KYTe4 (P4/nbm) / r²SCAN / K0 29 GPa
Ca4Mg(101) surface (No. 87), 11.1 Å thick layer / PBEsol / DOS near EF (about ±0.2 eV) 1.255 states/eV per atom
Ti3AlC (Cmcm), neutral Al vacancy, 30-atom cell, from the pure elements / r²SCAN / defect formation enthalpy ΔHf 3.0 eV
La3Rh9P2 (No. 164), neutral Rh_P, 28-atom cell, chemical potentials of the pure elements / PBEsol / defect formation enthalpy ΔHf 5.3 eV
Ta2Re2W3 (No. 8) / PBEsol / E_f -0.1 eV per atom
Ag2HgGeTe3S (No. 1) / GW (G0W0@r²SCAN) / calculated band gap Eg 0.8 eV
Au5CuBi4, (110) film, about 12 Å thick, with P for the outermost Bi / HSE06 / calculated band gap Eg 0.0 eV
Nb2W(001) surface (No. 139), 9.7 Å thick layer / r²SCAN / E_surf 2.7 J/m²
Hf2Zr2S5Te3 (No. 6) / r²SCAN+D3(BJ) / DOS near EF (about ±0.4 eV) 0.151 states/eV per atom
ScTi2N2 (No. 71) / PBEsol+DMFT / long-time d-shell moment in the paramagnet (maximum over sites) 0.116 μB / maximum short-time (τ = 0) d-shell moment 1.488 μB / quasi-particle mass in units of the bare band mass 1.146
SrCaGe (No. 189) / HSE06 (remark: doubtful: it includes the strain energy of another functional's geometry) / E_f -0.6 eV per atom
alpha-PbO2-type manganous fluoride, neutral V_Mn, periodic cell with 24 atoms / HSE06 / calculated largest eigenvalue gap in the neighborhood of the Fermi level 2.814 eV / calculated energy gap between occupied and unoccupied states 2.814 eV / M_tot per cell 3 μB / maximum atom-resolved spin moment 4.431 μB; vs expt.: undoped MnF2 (phase not stated): band gap = 9.9 eV (polymorph uncertain)